Simulation summary

Within HSE12, PbGa₂MgN₄ (space group Pmm2, orthorhombic) (using the MgGa₂SnN₄ cell parameters) is found to have a theoretical band gap E_g of 1.57 eV.